formula; symmetry; case; theory; result; measured
Sc4NbC4Br; R-3m; -; r2SCAN meta-GGA; "Wulff area fraction of the main facet family 58 %; degree of elongation of the equilibrium particle shape 1; Wulff shape sphericity Ψ 0.67; formation energy of a 5-nanometer particle -0.793 eV atom⁻¹"; -
gallium aluminum antimonide (GaAlSb₂); Pmm2, #25; -; r2SCAN meta-GGA; ΔHf -0.25 eV atom⁻¹; -
lutetium manganese silicide (LuMnSi₂); C2/m, #12; spin-paired calculation; r2SCAN meta-GGA; volume per atom 15.9 Å^3/atom; -
MgCdAs4; P21/c; (210) surface; r2SCAN meta-GGA; surface energy 0.46 J/m²; -
Ba4La2Cu4Ta2O17; P4/mmm; -; r2SCAN meta-GGA; calculated bandgap energy 0.00 eV; -
orthorhombic Ba₂Cu₃O₇Y; -; Vac(O)× defect, O-rich limit; r2SCAN meta-GGA; formation enthalpy 1.23 eV; -
Zn2SiO4; I-42d; -; HSEsol; "calculated minimum direct band gap 4.80 eV; crystallographic density Dx 4.76 g/cm³"; Zn2SiO4 (willemite, R-3): band gap = 5.4 eV, density = 4.17 g/cm³ (X-ray density from cell)
barium thorium aluminum phosphide (BaThAlP₃); Pnma, #62; -; r2SCAN meta-GGA; "crystallographic density Dx 4.99 g/cm³; crystal binding energy relative to isolated atoms 4.93 eV atom⁻¹"; -